crystal & symmetry & system & theory & remark & result & observed \\
\hline
cubic TiIrCo4 & F-43m & - & PET-OMat-S (machine-learned potential) & - & softest optical mode frequency at q = 0 (negative if unstable) 106.2 cm^-1 & - \\
tetragonal ScTaN2O & P4mm & - & BEEF-vdW & doubtful & hole eff. mass (directional harmonic avg.) 0.651 m_0 & - \\
cubic InVF6 & Fm-3m & same cell size and shape as LuVF6 & PBEsol+DMFT & - & largest long-lived d-shell local moment in the paramagnetic state 1.971 μ_B; largest instantaneous d-shell magnetic moment 2.078 μ_B & - \\
CoPt3 & Pm-3m & spins up-up-down-down & DFT (r2SCAN) & - & near-Fermi-level density of states (DOS, window half-width ≈ 0.4 eV) 1.128 states/eV per atom; maximum site-projected spin moment 2.289 μ_B; relative energy vs. the run started with all spins parallel 159.1 meV per Co atom & CoPt3 (L1_2 ordered, Pm-3m): ordered moment = 1.64 μB (for Co, bulk, chemically ordered, polarized neutron scattering) \\
RbCuGeF6 & P312 & - & BEEF-vdW & - & atomic volume 18.3 Å^3/atom & - \\
monoclinic Fe3Pb4 & C2/m & same cell size and shape as Fe3Sn4 & DFT (PBEsol) & - & near-Fermi-level density of states (DOS, window half-width ≈ 0.4 eV) 0.717 states/eV per atom; maximum site-projected spin moment 2.117 μ_B & - \\
Hf2GeAs3 & P-4m2 & - & r2SCAN+rVV10 & - & formation energy from the elements -0.82 eV per atom & - \\
C18H18Cl2N2O2 & P-1 & -3% biaxial strain in the (010) plane, other dimensions held & rVV10 & doubtful & electron band mass 3.28 m_0 & - \\